First-principles data

* a free-standing (100) film of 6 cation layers cut from monoclinic (P21/c) Hf0.5Zr0.5O2, Hf and Zr in alternate planes, with 1 × (O replaced by 2 F) on each face per 27 Å² cell: one-shot HSE06 on r2SCAN+rVV10 orbitals and geometries (remark: not checked against measurements) surface energy γ (mean of both faces, relative to the crystal and free HF and H2O at 0 K) 0.4 J/m2, E_rel w.r.t. bulk monoclinic P21/c, HF(g) and H2O(g) at 0 K 102.0 meV per cation, ΔE_rxn per O exchanged for 2 F (clean-slab reference, HF consumed, H2O formed, negative if favored) -2.330 eV, change in ionization potential relative to the bare film (from the bulk VBM, averaged over both surfaces) 1.21 eV
* unsupported (110) nanosheet comprising 6 cationic layers of t-HfO2 (P42/nmc), indexed using lattice parameters 3.6, 3.6 and 5.2 Å, 1×2 simulation cell, nothing adsorbed, symmetry-restricted geometry: LDA on r2SCAN+rVV10 geometries (remark: not checked against measurements; keeps its phase only while its symmetry is held) surface energy γ (mean of both faces) 2.1 J/m2, total energy relative to the bulk m-phase (P21/c) 679.9 meV per cation, abs(E_vac(top face) − E_vac(bottom face)) 0.00 eV
* a free-standing (111) film of 5 cation layers cut from monoclinic (P21/c) ZrO2, at +1.5% biaxial strain, bare: PBEsol on r2SCAN+rVV10 geometries (remark: not checked against measurements) surface energy γ (mean of both faces, relative to the equally strained crystal) 1.3 J/m2, total energy referenced to the zero-strain bulk monoclinic phase (space group P21/c) 439.7 meV per cation, bulk energy change from the unstrained monoclinic (P21/c) phase to the parent crystal at the slab's strain 16.3 meV per cation, abs(E_vac(top face) − E_vac(bottom face)) 0.00 eV